Simulation summary

GaAl2B2N5 (Imm2) was studied in PBEsol (remark: doubtful), where its hole mass (harmonic mean over directions) equals 0.688 m_e. Within EAM (force field), trigonal NiCu3Ag2 (P-3m1) is found to have a volume of 13.9 Å³ per atom. trigonal GaAl2P3 (P3m1) (pressure: 0.5 GPa) was studied in r2SCAN, where its lattice constant a equals 3.858 Å, its lattice constant c equals 9.445 Å, its density equals 2.955 g/cm³, its mean distance to the nearest neighbour equals 2.361 Å, its shortest distance from Al to its first shell of neighbours equals 2.360 Å and its longest distance from Al to its first shell of neighbours equals 2.367 Å. Within r2SCAN, triclinic K2Bi2O5 (P1) is found to have an electron effective mass of 1.75 electron masses.